Computed values

## reaction Ru(EtCp)(dmpd)* → Ru(cyclo[C(CHCH3)CHCHCHCH])(dmpd)* + H* on Ru(0001) precovered with 7.5 O per nm², 1.59 nm² cell, dmpd: 2,4-dimethylpentadienyl
RPBE//rev-vdW-DF2 results
remark: the barrier may be too high, as the path starts above the reactants' lowest state; the reactant is unbound in this method, so this means little
barrier height from the adsorbed reactant to the transition state: 1.10 eV

## the reaction Ir(EtCp)(cod)* → Ir(cyclo[CCH2CH2CHCHCH2CH2CH])(EtCp)* + H* on Ir(111) precovered with 7.4 O per nm², 1.61 nm² cell, cod: 1,5-cyclooctadiene
optB88-vdW//rev-vdW-DF2 results
remark: the same calculation in rev-vdW-DF2 missed its lab check on clean surfaces' barriers; includes a transfer of charge that depends on the cell, and is probably overstated
barrier height from the adsorbed reactant to the transition state: 1.20 eV

## the reaction CH3OH* → CH2OH* + H* on Mo(110)
r2SCAN+rVV10//rev-vdW-DF2 results
remark: the same calculation in rev-vdW-DF2 missed its lab check
barrier height from the adsorbed reactant to the transition state: 0.72 eV
ETS relative to the gas-phase reactant: -0.25 eV

## reaction Rh(acac)(CO)2* → Rh(CO)2* + acac* on Rh(111) precovered with 10.2 O per nm², 1.57 nm² cell, acac: acetylacetonate
optB88-vdW//rev-vdW-DF2 results
remark: the same calculation in rev-vdW-DF2 missed its lab check on clean surfaces' barriers; a lower path may have been missed
barrier height from the adsorbed reactant to the transition state: 0.85 eV